PdNi₂Ga (P4/mmm) was studied in DFT-PBEsol, where its lowest ω_opt(Γ) (< 0 if imaginary) equals 125.9 1/cm.
InTaO₄ (Cmmm) (strained +1.5% in shear between [010] and [100]) was studied in r2SCAN+D3(BJ)-ATM, where its strain energy E_s equals 0.250 meV atom⁻¹ and its shearing stress equals 0.435 GPa.
Within TM, Hf₄PtPd (P4/mmm) (+2.4% [001] uniaxial strain, lateral dimensions fixed) (remark: doubtful) is found to have a strain energy E_s of 5.921 meV atom⁻¹.
Within DFT-PBEsol, ordered AlP₀.₂₅As₀.₇₅ (R3m) is found to have a static dielectric constant ε_0 of 11.3.
Within DFT (LDA), V₃Ru (Pm-3n) (lattice fixed to that of V₃Co) (remark: doubtful: the average over energy may be far from the value at the Fermi level itself, and can even change the other way) is found to have a mean density of states in a window of roughly ±0.2 eV centred on E_F of 0.776 states/eV per atom.
VRu₃ (Pm-3m) was studied in DFT-PBEsol (remark: doubtful: the k-mesh, or the interpolation on it, may be too coarse), where its lowest ω_opt(Γ) (< 0 if imaginary) equals 143.0 1/cm.
Within DFT-PBEsol, YAuO2 (R-3m) (remark: doubtful: two programs disagree under PBEsol) is found to have a median optical transition energy E_med of 5.839 eV.
RbLiMg₃O₄ (Cm) was studied in DFT-r2SCAN, where its lowest ω_opt(Γ) (< 0 if imaginary) equals 102.7 1/cm.
ordered LiNbSe₁.₅S₀.₅ (P3m1) (+3% strain applied along the [11-20] axis) was studied in DFT-r2SCAN, where its strain energy E_s equals 7.054 meV atom⁻¹ and its uniaxial stress σ (positive in tension) equals 4.170 GPa.
Within vdW-DF-cx, Sn4PbGeSi2 (I-4) is found to have a mean density of states in a window of roughly ±0.4 eV centred on E_F of 0.092 states/eV per atom.
Within DFT (LDA), Al₇N₂P₅ (R3m) is found to have a computed direct band gap of 0.253 eV.
Na₂InScS₄ (P-3m1) was studied in DFT-HSE06, where its incompressibility equals 54 GPa.